First-principles data

- Al7P2As5 in I-4m2, neutral Al-on-As antisite (site 2 of 3), 70-atom cell: PBEsol total spin moment per cell 2 μB, highest spin moment of any atom 0.335 μB
- alumina in P6$_3$/mmc, no. 194, neutral aluminum monovacancy (5-fold site), periodic cell with 40 atoms: PBEsol total spin moment per cell 3 μB, highest spin moment of any atom 0.423 μB
- Cr2 Mg1 Te4 in I4$_1$/amd, no. 141, zinc incorporated on the chromium sublattice, 1 out of 8: r2SCAN (remark: doubtful: the moment doesn't fit the electron count, so bands are partly filled on this k-mesh) total spin moment per cell 20.47 μB, highest spin moment of any atom 3.268 μB
- K1 Rh1 Se2 in R3m, no. 160, manganese incorporated on the rhodium sublattice, with 14.3% manganese: r2SCAN total spin moment per cell 4 μB, highest spin moment of any atom 4.089 μB
- Mn1 O6 V2 Zr1 in R3, no. 146, nickel incorporated on the vanadium sublattice (site 1 of 2), 1 out of 8: r2SCAN total spin moment per cell 5 μB, highest spin moment of any atom 4.266 μB
- ordered Sr$_{0.75}$Ca$_{0.25}$O in Pm$\bar{3}$m, no. 221, phosphorus incorporated on the oxygen sublattice (next to 2 Ca and 4 Sr), 1 out of 16: mBEEF total spin moment per cell 0.999 μB, highest spin moment of any atom 0.342 μB
- Bi1 Ga1 H1 Rb1 in P3m1, no. 156, neutral bismuth monovacancy, periodic cell with 36 atoms: LDA (remark: doubtful) total spin moment per cell 0.478 μB, highest spin moment of any atom 0.079 μB
- strontium arsenide in P$\bar{3}$m1, no. 164, germanium incorporated on the arsenic sublattice, 1 out of 12: LDA (remark: doubtful) total spin moment per cell 0.209 μB, highest spin moment of any atom 0.108 μB